DFT results

According to r²SCAN+D3(BJ), a nanosheet of SnHf3Se8 (space group P2/m) (number of layers: 2) has an energy of cleavage of 0.34 J/m². At the r²SCAN+D3(BJ) level, a nanosheet of ZrS2Br2 (space group C2/m) (1-layer slab) shows an enthalpy of formation of -1.48 eV per atom.